DFT results

Mn monomer at an A step (square microfacet) on Pt(111); DFT (PBEsol); distance to the nearest Pt atom (at the step's foot): 2.52 Å; Bader charge (at the step's foot): 0.89 e; magnitude of its Hirshfeld spin moment (at the step's foot): 4.17 μB